DFT results

bulk polar (Pca21) Hf0.5Zr0.5O2, ordered alloy, at +2% biaxial strain in its (111) plane; PBEsol on r²SCAN+rVV10 geometries (remark: not checked against measurements); optical permittivity normal to (111): 5.33